| Formula | Space group | Case | Functional | Remark | Result |
|---|---|---|---|---|---|
| a 5-atom Pd cluster on θ-TaN(0001), with a full layer of NH in the places of the next N | - | lowest form found, unreacted with the surface | r2SCAN+rVV10 | this method missed its lab check; rests on an intact structure that is metastable against reacting with the surface; the program warned about an electronic state; the slab's magnetism may be an artefact; an idealized termination | E_3 + E_2 − E<sub>N</sub> (adsorbed clusters, N the total number of atoms) 2.84 eV |
| additional F atom in a-W<sub>36</sub>Si<sub>14</sub>N<sub>50</sub> | - | averaged over structural models, ZPE neglected | PBEsol on rescaled r2SCAN geometries | not checked against measurements; a cell of the glass isn't fully settled; the settled glass's own saddles weren't calculated, which makes the barrier unsure; an unconverged hop may be higher; for H in metallic glasses such barriers are mostly above the measured ones; a learned potential made the glass | permeation activation energy (per atom, referenced to gas-phase F<sub>2</sub>) -0.55 eV |
| hydroxylated monoclinic HfO2(-111), with 2.3 terminal OH, 2.3 bridging OH and 2.3 H2O per nm² | - | one impact of a neutral 25 eV Ar atom, incidence: normal, impact parameters: 1.16 Å (H, 0.2 Å above origin) and 1.18 Å (O, 0.3 Å below origin), slab temperature: 0 K, depth origin: topmost host atom, positive downward | r2SCAN molecular dynamics | the total energy wasn't well conserved; one trajectory, not a mean | PE gain (t = 42.1 fs) 8.29 eV; PE gain (t = 51.6 fs) 11.55 eV; PE gain (t = 59.4 fs) 16.50 eV; PE gain (t = 71.3 fs) 15.91 eV; PE gain (t = 97.1 fs) 10.50 eV; PE gain (t = 107.7 fs) 10.95 eV |
| C | Fd-3m | B on C's site next to Mg on C's site, charge 0, spin 1/2, about Cs symmetry, nucleus: C with 4 C at 1.48 to 1.55 Å, 1.48 Å from the atom with the most spin | r2SCAN on HSE06 geometries | - | spin-up minus spin-down electron count in the atom's Voronoi cell -0.002 electrons |
| an N vacancy with added F near the interface of Al2O3 on GaN(0001) | - | 1.5 Å into the GaN from interface 1, the Ga face, (0001), of GaN against Al2O3 | HISS | one site in one model; a metastable level in HSE06; its depth differs with its charge; the same calculation in HSE06 missed its lab check | E<sub>t</sub> − E<sub>v</sub> (+1/0), GaN 2.25 eV |
| TaSi2 | P6222 | H trapped at a vacancy of Si | RPBE on rescaled r2SCAN geometries | not checked against measurements | log10 of the vacancy-to-host-atom ratio at which half of the hydrogen is trapped at 100 °C -13.4; log10 of the vacancy-to-host-atom ratio at which half of the hydrogen is trapped at 400 °C -7.7; log10 of the vacancy-to-host-atom ratio at which half of the hydrogen is trapped at 800 °C -5.1 |
| otherwise clean Ge(001)-(2×1) surface | - | reaction PCl2* → PCl* + Cl* (decomposition of an adsorbed fragment; the group's Cl moves to a surface Ge atom that is two bonds from its site, and its P atom bonds to a surface Ge atom that is bonded to its site) at neighbouring atoms of two dimers in one row (Ge-PCl2 and Ge-Cl), surface cell area 2.56 nm² | rev-vdW-DF2//r2SCAN+rVV10 | not checked against measurements | reaction energy (negative = exothermic) -0.29 eV |
| amorphous Ga-Zn oxide (Ga:Zn = 5:1) | - | Ga atom (bonded to 4 O and 1 H; to 4 O without the defect; 1.82 Å from the defect) at an O vacancy holding two H (charge 0; as two H on metals; the missing O was bonded to 3 Ga; nearest metals Ga at 1.7 Å, Ga at 1.9 Å, Ga at 2.1 Å, Zn at 2.9 Å and Ga at 3.0 Å) | r2SCAN | such values missed their lab check; a learned potential made the glass | ⁷¹Ga quadrupole coupling constant (C_Q) 15.1 MHz; electric field gradient asymmetry parameter 0.64 |